Calculated properties

Within ωB97M-V//ωB97X-D3(BJ), O atom loss from gaseous TeO2(OH) to form TeO(OH) (remark: not checked against measurements) is found to have a ΔE_diss(0 K) of 2.50 eV.

the gas-phase dissociation Si(vinyl)F3 → SiF3 + C2H3 was studied in CCSD(T)//ωB97X-D3(BJ) (remark: not checked against measurements), where its ΔE_diss(0 K) equals 4.64 eV.

O atom loss from gaseous RuO2 to form RuO was studied in ωB97M-V//ωB97X-D3(BJ) (remark: not checked against measurements), where its ΔE_diss(0 K) equals 5.22 eV.

the gas-phase dissociation MgCl(NEt2) → Mg(NEt2) + Cl was studied in ωB97M-V//ωB97X-D3(BJ) (remark: not checked against measurements), where its ΔE_diss(0 K) equals 5.02 eV.

H atom loss from gaseous SnHF to form SnF was studied in B2GP-PLYP-D3(BJ)//ωB97X-D3(BJ) (remark: not checked against measurements), where its ΔE_diss(0 K) equals 2.46 eV.

the gas-phase dissociation FSO3H → SO2F + OH (parent molecule: fluorosulfonic acid) was studied in PBE0-D3(BJ)//ωB97X-D3(BJ) (remark: not checked against measurements), where its ΔE_diss(0 K) equals 3.78 eV.

the gas-phase dissociation RhCp(CO)(PMe3) → RhCp(CO) + PMe3 was studied in r2SCAN-D4//ωB97X-D3(BJ) (remark: not checked against measurements; a ground state's spin is unsure), where its ΔE_diss(0 K) equals 2.72 eV.

Within ωB97M-V//ωB97X-D3(BJ), the splitting of CoCl(g) into atomic cobalt and atomic chlorine (remark: not checked against measurements; the double hybrid and the other functionals disagree) is found to have a ΔE_diss(0 K) of 4.16 eV.